First-principles data

harmonic phonons in HSE06 (as a correction to r²SCAN's) run on NbLi7O6 (space group #146) finished: mean phonon frequency by HSE06 = 415 cm⁻¹, zero-point energy by HSE06 = 77.1 meV per atom, lowest phonon among the waves that double the cell (negative if imaginary) by HSE06 = 96 cm⁻¹, top of the phonon spectrum by HSE06 = 808 cm⁻¹, mean force constant of Li by HSE06 = 86.9 N/m, mean frequency of Li's vibrations by HSE06 = 435 cm⁻¹
harmonic phonons in HSE06 (as a correction to r²SCAN's, with PBEsol+U's Born charges) run on MnGa2O4 (space group Fd-3m) finished: mean phonon frequency by HSE06 = 364 cm⁻¹, zero-point energy by HSE06 = 67.7 meV per atom, lowest phonon among the waves that double the cell (negative if imaginary) by HSE06 = 83 cm⁻¹, top of the phonon spectrum by HSE06 = 712 cm⁻¹, root-mean-square displacement of Ga along one axis at 0 K by HSE06 = 0.0359 Å, mean force constant of Ga by HSE06 = 275.3 N/m
harmonic phonons in HSE06 (as a correction to r²SCAN's) run on Ag2ZrTeO6 (space group R-3) finished: mean phonon frequency by HSE06 = 317 cm⁻¹, zero-point energy by HSE06 = 59.0 meV per atom, lowest phonon among the waves that double the cell (negative if imaginary) by HSE06 = 65 cm⁻¹, top of the phonon spectrum by HSE06 = 844 cm⁻¹, root-mean-square displacement of Zr along one axis at 0 K by HSE06 = 0.0324 Å, mean force constant of Zr by HSE06 = 288 N/m
harmonic phonons in HSE06 (as a correction to r²SCAN's) run on Ca2Zr3O8 (space group C2/m) finished: mean phonon frequency by HSE06 = 346 cm⁻¹, zero-point energy by HSE06 = 64.3 meV per atom, lowest phonon among the waves that double the cell (negative if imaginary) by HSE06 = 58 cm⁻¹, top of the phonon spectrum by HSE06 = 695 cm⁻¹, root-mean-square displacement of Zr along one axis at 0 K by HSE06 = 0.0343 Å, mean force constant of Zr by HSE06 = 389 N/m
harmonic phonons in HSE06 (as a correction to r²SCAN's) run on Ag2CaS2 (space group #164) finished: mean phonon frequency by HSE06 = 145 cm⁻¹, zero-point energy by HSE06 = 27.0 meV per atom, lowest phonon among the waves that double the cell (negative if imaginary) by HSE06 = 43 cm⁻¹, top of the phonon spectrum by HSE06 = 299 cm⁻¹, mean force constant of Ag by HSE06 = 39.6 N/m
harmonic phonons in HSE06 (as a correction to r²SCAN's) run on hexagonal GaInO3 (space group #194) finished: mean phonon frequency by HSE06 = 359.9 cm⁻¹, zero-point energy by HSE06 = 66.9 meV per atom, lowest phonon among the waves that double the cell (negative if imaginary) by HSE06 = 52 cm⁻¹, highest phonon by HSE06 = 681 cm⁻¹
harmonic phonons in HSE06 (as a correction to r²SCAN's) run on Mg2TeO5 (space group #15) finished: mean phonon frequency by HSE06 = 415 cm⁻¹, zero-point energy by HSE06 = 77.2 meV per atom, lowest phonon among the waves that double the cell (negative if imaginary) by HSE06 = 71 cm⁻¹, top of the phonon spectrum by HSE06 = 855 cm⁻¹, root-mean-square displacement of O along one axis at 0 K by HSE06 = 0.0531 Å, mean force constant of O by HSE06 = 258 N/m
harmonic phonons in HSE06 (as a correction to r²SCAN's, with PBEsol+U's Born charges) run on FeMgLiO3 (space group #44) finished: mean phonon frequency by HSE06 = 376 cm⁻¹, zero-point energy by HSE06 = 69.9 meV per atom, lowest phonon among the waves that double the cell (negative if imaginary) by HSE06 = 103 cm⁻¹, top of the phonon spectrum by HSE06 = 669 cm⁻¹, root-mean-square displacement of Mg along one axis at 0 K by HSE06 = 0.0475 Å, mean force constant of Mg by HSE06 = 191.8 N/m
harmonic phonons in HSE06 (with PBEsol+U's Born charges) run on Fe2Sr3O5 (space group #71) finished: mean phonon frequency by HSE06 = 259 cm⁻¹, zero-point energy by HSE06 = 48.2 meV per atom, lowest phonon among the waves that double the cell (negative if imaginary) by HSE06 = 44 cm⁻¹, top of the phonon spectrum by HSE06 = 658 cm⁻¹, root-mean-square displacement of Sr along one axis at 0 K by HSE06 = 0.039 Å, mean force constant of Sr by HSE06 = 118.5 N/m
harmonic phonons in HSE06 (as a correction to r²SCAN's) run on ZnSnAsP (space group I212121) finished: mean phonon frequency by HSE06 = 189 cm⁻¹, zero-point energy by HSE06 = 35.2 meV per atom, lowest phonon among the waves that double the cell (negative if imaginary) by HSE06 = 56 cm⁻¹, top of the phonon spectrum by HSE06 = 345 cm⁻¹, root-mean-square displacement of Sn along one axis at 0 K by HSE06 = 0.0376 Å, mean force constant of Sn by HSE06 = 185 N/m
harmonic phonons in HSE06 (as a correction to r²SCAN's) run on SrGeB2O6 (space group #148) finished: mean phonon frequency by HSE06 = 544 cm⁻¹, zero-point energy by HSE06 = 101.2 meV per atom, lowest phonon among the waves that double the cell (negative if imaginary) by HSE06 = 80 cm⁻¹, highest phonon by HSE06 = 1421 cm⁻¹
harmonic phonons in HSE06 (as a correction to r²SCAN's) run on calcium ferrite-type MgAl2O4 (space group Pnma) finished: mean phonon frequency by HSE06 = 459 cm⁻¹, zero-point energy by HSE06 = 85.4 meV per atom, lowest phonon among the waves that double the cell (negative if imaginary) by HSE06 = 90 cm⁻¹, top of the phonon spectrum by HSE06 = 903 cm⁻¹, root-mean-square displacement of O along one axis at 0 K by HSE06 = 0.049 Å, mean force constant of O by HSE06 = 275 N/m
harmonic phonons in HSE06 (as a correction to r²SCAN's) run on Al2Si2O7 (space group #15) finished: mean phonon frequency by HSE06 = 540 cm⁻¹, zero-point energy by HSE06 = 100.3 meV per atom, lowest phonon among the waves that double the cell (negative if imaginary) by HSE06 = 97 cm⁻¹, top of the phonon spectrum by HSE06 = 1187 cm⁻¹, root-mean-square displacement of O along one axis at 0 K by HSE06 = 0.0534 Å, mean force constant of O by HSE06 = 371 N/m
harmonic phonons in HSE06 (as a correction to r²SCAN's) run on calcite-type gallium borate finished: mean phonon frequency by HSE06 = 565 cm⁻¹, zero-point energy by HSE06 = 105.1 meV per atom, lowest phonon among the waves that double the cell (negative if imaginary) by HSE06 = 143 cm⁻¹, top of the phonon spectrum by HSE06 = 1439 cm⁻¹, root-mean-square displacement of O along one axis at 0 K by HSE06 = 0.0497 Å, mean force constant of O by HSE06 = 373 N/m
harmonic phonons in HSE06 (as a correction to r²SCAN's) run on Sr6YGaB6O18 (space group #148) finished: mean phonon frequency by HSE06 = 475 cm⁻¹, zero-point energy by HSE06 = 88.3 meV per atom, lowest phonon among the waves that double the cell (negative if imaginary) by HSE06 = 65 cm⁻¹, top of the phonon spectrum by HSE06 = 1380 cm⁻¹, root-mean-square displacement of Sr along one axis at 0 K by HSE06 = 0.0412 Å, mean force constant of Sr by HSE06 = 110.1 N/m
harmonic phonons in HSE06 (with PBEsol+U's Born charges) run on copper metavanadate (space group #2) finished: mean phonon frequency by HSE06 = 417 cm⁻¹, zero-point energy by HSE06 = 77.5 meV per atom, lowest phonon among the waves that double the cell (negative if imaginary) by HSE06 = 43 cm⁻¹, top of the phonon spectrum by HSE06 = 1073 cm⁻¹, mean force constant of O by HSE06 = 277 N/m, mean frequency of O's phonons by HSE06 = 458 cm⁻¹